Formula, Space group, System, Functional, Remark, Result
Sc6RuIr4, #71, -, DFT-PBEsol, -, V/N 17 Å^3/atom
H2MnOCl2, #62, "(100) slab, 13.3 Å slab", DFT-r2SCAN, -, net magnetic moment μ 0.8 μB per atom
famatinite-type InGa3P4, I-42m, "neutral P-on-Ga antisite (site 1 of 2), 32-atom cell", PBEsol+D3, -, calculated largest energy gap near the Fermi level 0.273 eV; calculated HOMO-LUMO energy gap ΔEHL 0.000 eV
In7AlPAs7, #25, -, DFT-PBEsol, -, lattice parameter a 4.248 Å; b 4.253 Å; c lattice constant 24.02 Å
SrLaAsS, #160, -, MACE-MPA-0+D3(BJ) (machine-learned potential), -, ΔHf -1.9 eV/atom
WMo3S6Te2, #156, "Fe_Mo (site 1 of 3), 1 in every 9 substituted", r²SCAN+rVV10, -, ΔE_sub 3.4 eV
Mg3Zr2Ga3, Pmmm, "neutral Mg vacancy (site 2 of 3), 32-atom cell, from the pure elements", vdW-DF-C09, doubtful: it includes the strain energy of another functional's geometry, formation enthalpy 1.4 eV
Ni5SnGe, #123, "Si_Ge, 1 in every 4 substituted", PET-MAD-S 1.6 (machine-learned potential), -, ΔE_sub -0.7 eV
MnFeGa2, #123, "neutral Ga_Mn, 32-atom host supercell", DFT-r2SCAN, -, electronic DOS in a window of about ±0.4 eV centered on the Fermi energy 0.459 states/eV per atom; spin polarisation in the vicinity of the Fermi level -18.68 %; net magnetic moment of the simulation cell (spin only) 41.52 μ_B; maximum local spin moment 3.452 μ_B
Sr2AuAl, #160, -, DFT-HSE06, doubtful, ⟨vF⟩ 4.339 10⁵ m/s
YZr2Ga9, #123, "Ta_Zr, 1 in every 4 substituted", optB88-vdW, -, electronic DOS in a window of about ±0.4 eV centered on the Fermi energy 0.389 states/eV per atom
K2CdSbH, #11, "(100) slab, 7.1 Å slab", vdW-DF2, -, IP 2.6 eV
W2Mn4GeSi, #123, -, DFT-PBEsol, -, V/N 12 Å^3/atom
In3Ga4P4As3, R3m, -, HISS, -, calculated largest energy gap near the Fermi level 1.234 eV; calculated HOMO-LUMO energy gap ΔEHL 1.234 eV
Mn3Fe3Ni4, #123, "(110) slab, 6.9 Å slab", HISS, -, electronic DOS in a window of about ±0.2 eV centered on the Fermi energy 0.275 states/eV per atom; spin polarisation in the vicinity of the Fermi level -15.93 %; maximum local spin moment 4.354 μ_B
LiGeBiTe3, #156, "(11-20) slab, 4.3 Å slab", DFT-HSE06, -, electron affinity 3.3 eV